Computed values

## Zr2TlN in P63/mmc
r²SCAN results
compression modulus: 139 GPa

## Y2Ni7 in R-3m
r²SCAN results
compression modulus: 150 GPa

## breathing pyrochlore LiInCr$_4$S$_8$
r²SCAN results
compression modulus: 78 GPa

## Hf$_2$InB in P6$_3$/mmc, #194
r²SCAN results
compression modulus: 109 GPa